DFT results

- RuTi [Pm-3m], F trapped at a vacancy of Ti, F next to 1 Ru and 4 Ti, one Ru atom moved from its own site to a site of Ti: r²SCAN energy quantum of the softest of the three localised fluorine vibrations with the host held fixed 29 meV, intermediate ħω of the three localized F modes in a rigid host lattice 36 meV, highest of the three localised-mode energies of fluorine (frozen host) 47 meV